compound, system, method, remark, result
cubic In₂O₃ (Ia-3) doped with 1.9×10²¹ cm⁻³ Ta (6.25% of the In sites), "periodic array of neutral dopants, site beside 6 O, at the undoped r2SCAN lattice, a competing form, moved to the site beside 6 O, site symmetry -3", DFT (r2SCAN), not checked against measurements, energy relative to the preferred form with site symmetry 2 0.24 eV; mean Ta nearest-neighbour bond length 2.014 Å; shift of Ta away from its nominal lattice site 0.00 Å
Ia-3 In₂O₃ with 9.5×10²⁰ Y atoms/cm³ occupying 3.12% of the In positions, "periodic array of neutral dopants, site beside 6 O, at the undoped r2SCAN lattice, a competing form, moved to the site beside 6 O, site symmetry -3", DFT (r2SCAN), not checked against measurements, energy relative to the preferred form with site symmetry 2 0.08 eV; mean Y nearest-neighbour bond length 2.255 Å; shift of Y away from its nominal lattice site 0.00 Å